{"compound": "the gas-phase dissociative electron attachment e⁻ + HfCpMe3 → HfCpMe2 + CH3⁻", "method": "B2GP-PLYP-D3(BJ)//ωB97X-D3(BJ)", "remark": "not checked against measurements", "thermodynamic threshold energy at 0 K [eV]": 3.41}
{"compound": "the gas-phase dissociative ionization e⁻ + SiH2Et2 → SiH2Et⁺ + C2H5 + 2 e⁻", "method": "PBE0-D3(BJ)//ωB97X-D3(BJ)", "remark": "not checked against measurements", "thermodynamic threshold energy at 0 K [eV]": 10.57}
{"compound": "gas-phase ion-pair formation e⁻ + SiMe3(vinyl) → SiMe3⁺ + C2H3⁻ + e⁻", "method": "ωB97M-V//ωB97X-D3(BJ)", "remark": "not checked against measurements", "thermodynamic threshold energy at 0 K [eV]": 9.71}
{"compound": "gas-phase DEA reaction TeOF2 + e⁻ → TeF2⁻ + O", "method": "ωB97M-V//ωB97X-D3(BJ)", "remark": "not checked against measurements", "thermodynamic threshold energy at 0 K [eV]": 1.94}
{"compound": "gas-phase ion-pair formation e⁻ + GaMe2(StBu) → GaMe(StBu)⁺ + CH3⁻ + e⁻", "method": "ωB97M-V//ωB97X-D3(BJ)", "remark": "not checked against measurements", "thermodynamic threshold energy at 0 K [eV]": 9.16}
{"compound": "gas-phase ion-pair formation e⁻ + Co(allyl)(CO)2 → Co(allyl)(CO)⁻ + CO⁺ + e⁻", "method": "ωB97M-V//ωB97X-D3(BJ)", "remark": "not checked against measurements; the double hybrid and the other functionals disagree", "thermodynamic threshold energy at 0 K [eV]": 14.56}
{"compound": "gas-phase DEA reaction MoOClBr + e⁻ → MoOCl⁻ + Br", "method": "ωB97M-V//ωB97X-D3(BJ)", "remark": "not checked against measurements; a ground state's spin is unsure", "thermodynamic threshold energy at 0 K [eV]": 2.19}
{"compound": "NH2⁺ + BF + 2e⁻ fragmentation channel of gas-phase BF(NH2) under electron impact", "method": "PBE0-D3(BJ)//ωB97X-D3(BJ)", "remark": "not checked against measurements", "thermodynamic threshold energy at 0 K [eV]": 14.72}
{"compound": "the gas-phase dissociative ionization e⁻ + GeMe4 → GeMe3⁺ + CH3 + 2 e⁻", "method": "PBE0-D3(BJ)//ωB97X-D3(BJ)", "remark": "not checked against measurements", "thermodynamic threshold energy at 0 K [eV]": 9.61}
{"compound": "gas-phase dissociative ionization e⁻ + MnCp → Mn⁺ + Cp + 2 e⁻", "method": "r²SCAN-D4//ωB97X-D3(BJ)", "remark": "not checked against measurements", "thermodynamic threshold energy at 0 K [eV]": 9.83}
{"compound": "gas-phase EI fragmentation pathway SbO(OH)2 + e⁻ → Sb(OH)2 + O⁺ + 2e⁻", "method": "B2GP-PLYP-D3(BJ)//ωB97X-D3(BJ)", "remark": "not checked against measurements", "thermodynamic threshold energy at 0 K [eV]": 16.79}
{"compound": "gas-phase dissociative electron attachment e⁻ + ZnMe(NHtBu) → Zn(NHtBu) + CH3⁻", "method": "r²SCAN-D4//ωB97X-D3(BJ)", "remark": "not checked against measurements", "thermodynamic threshold energy at 0 K [eV]": 3.14}